compound	symmetry	functional	zz component of the Nb electric-field-gradient tensor in its principal axis system [×10²¹ V/m²]	EFG asymmetry (Nb)	magnitude of the Nb quadrupole coupling constant [MHz]	highest ν_NQR(Nb) [MHz]
Fe7Nb2Ta4	R-3m	r²SCAN	0.91	0.00	7.02	1.17